DFT results

| Crystal | System | Method | Remark | Trap energy ET − EV for the +3/+1 transition, with respect to the a-InGaZnO4 valence band [eV] |
|---|---|---|---|---|
| an O vacancy with added H near the interface of amorphous SiO2 on amorphous InGaZnO4 (model 2) | 0.5 Å into the amorphous InGaZnO4 from interface 2 | TASK | one site in one model; the passivant doesn't stay bonded at the defect; includes a wider rearrangement of the stack; the same calculation in HSE06 missed its lab check | 1.39 |